DFT results

Q: What does rev-vdW-DF2 give for CHCHCHC adsorbed on the Ru (10-11) facet?
A: The q<sub>ads</sub> (Bader) is -1.00 e, the change in work function due to adsorption of one adsorbate per 0.93 nm² is -0.53 eV and the upper end of the adsorbate's harmonic vibrational spectrum is 3039 cm^-1.

Task: estimate the rev-vdW-DF2 result for CH2CCCCH adsorbed on Mo(110).
Answer: q<sub>ads</sub> (Bader) -2.00 e, change in work function due to adsorption of one adsorbate per 1.12 nm² -0.26 eV and upper end of the adsorbate's harmonic vibrational spectrum 3067 cm^-1

Task: estimate the r²SCAN+rVV10 result for Co(acac)2 adsorbed on α-cristobalite SiO2(101) with 4.9 single silanols per nm² (not dissociated, surface concentration 0.61E14 cm-2).
Answer: adsorbate net charge from Bader analysis 0.08 e, vacuum energy level shift on adsorption -0.65 eV and unsigned net spin moment of the adsorbate by Hirshfeld population analysis 2.99 μB

Task: estimate the r²SCAN+rVV10 result for BCl<sub>3</sub> on NH-terminated θ-TaN(0001), a complete NH layer occupying the next N sites (not dissociated, surface concentration 1.12E14 cm-2) (remark: an idealized termination; a bond of the surface opens).
Answer: adsorbate net charge from Bader analysis 0.00 e and ΔWF on adsorption 2.38 eV

Task: estimate the r²SCAN+rVV10 result for Sn(NMe2)4 adsorbed on Si(100)-(2×1), with one H on each dimer atom (not dissociated, surface concentration 0.85E14 cm-2) (remark: at best metastable, as a reacted form is lower in r2SCAN+rVV10).
Answer: adsorbate net charge from Bader analysis 0.00 e and vacuum energy level shift on adsorption -0.18 eV

Q: What does rev-vdW-DF2 give for SiH2Cl adsorbed on Rh(211) (remark: a bond is so stretched that an adsorbate may be little more than its pieces; some starts fell apart, so it may be short-lived)?
A: The q<sub>ads</sub> (Bader) is 0.43 e, the change in work function due to adsorption of one adsorbate per 1.07 nm² is -0.02 eV and the upper end of the adsorbate's harmonic vibrational spectrum is 2131 cm^-1.

Q: What does r²SCAN+rVV10 give for Si<sub>2</sub>Cl<sub>6</sub> adsorbed on an amorphous Al<sub>2</sub>O<sub>3</sub> surface carrying 7.2 F per nm² (not dissociated, surface concentration 0.90E14 cm-2) (remark: one small patch, and a learned potential made the glass; the surface is metastable, as it has a lower form)?
A: The adsorbate net charge from Bader analysis is 0.04 e and the vacuum energy level shift on adsorption is -0.61 eV.

Q: What does rev-vdW-DF2 give for CHCH(C)O adsorbed on Ir(211)?
A: The q<sub>ads</sub> (Bader) is -0.80 e, the change in work function due to adsorption of one adsorbate per 1.09 nm² is -0.17 eV and the upper end of the adsorbate's harmonic vibrational spectrum is 3009 cm^-1.